Computed values

- reaction Ti(N(CH3)2)3(Cp)* → Ti(cyclo[CCHCHCHCH])(N(CH3)2)3* + H* on Si-terminated C54-TiSi2(111) precovered with 8.8 Si per nm², slab area 1.82 × 10⁻¹⁴ cm² per cell: harmonic transition-state theory on optB88-vdW//rev-vdW-DF2 (remark: the same calculation in rev-vdW-DF2 missed its lab check on clean surfaces' barriers; the search may have missed a lower arrangement of the layer; the barrier may be too low, as DFT didn't follow the whole path; may be too fast, as any rise to the separated fragments isn't counted) log10 of the forward rate constant in s⁻¹ (200 °C) 2.2, log10 of the forward rate constant in s⁻¹ (300 °C) 4.1, log10 of the forward rate constant in s⁻¹ (400 °C) 5.4, log10 of the reaction probability per collision from the gas (300 °C) -3.4